Simulation summary

r²SCAN predicts that cubic HfFeRuSn in #216 (at 600 kelvin) has a frequency below which heat is carried (50%) of 92 cm-1 and a frequency below which heat is carried (90%) of 166 cm-1.
r²SCAN gives tetragonal Sr5Au2O8 in #139 (at 600 kelvin) a frequency below which heat is carried (50%) of 52 cm-1 and a frequency below which heat is carried (90%) of 261 cm-1.
r²SCAN+rVV10 predicts that rhombohedral CaLaAsTe in #160 (at 300 kelvin) has a frequency below which heat is carried (50%) of 55 cm-1 and a frequency below which heat is carried (90%) of 106 cm-1.
r²SCAN gives apatite-type Ba5V3O12F (at 300 kelvin) a frequency below which heat is carried (50%) of 33 cm-1 and a frequency below which heat is carried (90%) of 101 cm-1.